| Crystal | Symmetry | Case | Functional | Remark | Computed band gap [eV] | experiment |
|---|---|---|---|---|---|---|
| PbHgTe2 | - | two-dimensional (2D) nanosheet, two layers, parallel, Te over Hg | HSE06 | doubtful: the k-mesh, or the interpolation on it, may be too coarse | 0.72 | - |
| PbBr2 | - | two-dimensional (2D) nanosheet | optB88-vdW | - | 2.90 | - |
| Cu2In5Sn | P4mm | - | r2SCAN | - | 0.00 | - |
| KLaHfTiO6 | Pmm2, #25 | 2 + 2 superlattice | HSE06 | - | 3.80 | - |
| CuI | - | two-dimensional (2D) nanosheet, two layers, parallel, I over I | HSE03 | - | 2.88 | - |
| MgCdSi2P4 | I-4 | - | HSE06@PBE | - | 2.10 | - |
| InS | - | two-dimensional (2D) nanosheet | revPBE+D3(BJ) | - | 1.96 | - |
| ZrAsBr | - | sheet, two layers, parallel, As over Br | HSE06@PBE | - | 1.79 | - |
| ordered Hf0.5Ti0.5C | P4/mmm, #123 | - | PBEsol | - | 0.00 | - |
| BeBr2 | Ibam | - | PBE+D3(BJ) | - | 5.34 | - |
| HfZr2MoC2N2 | Cm | 1 + 1 superlattice | SCAN | - | 0.00 | - |
| MnPtPdNi | Pmmm, #47 | - | r2SCAN | - | 0.00 | - |
| Si2SnGe | Pmm2 | 1 + 1 superlattice | SCAN | doubtful: so small a gap may close between the k-points | 0.06 | - |
| WZ GaAs | - | - | GW (G0W0 from PBE) | - | 1.28 | GaAs (cubic, F-43m): band gap = 1.42 eV (direct) |
| ordered Ga0.5Al0.5As0.5Sb0.5 | R3m, #160 | - | PBE | - | 0.59 | - |
| MoTe2 | - | two-dimensional (2D) nanosheet, two layers, turned 180°, Te over Te | HSE06 | - | 1.61 | - |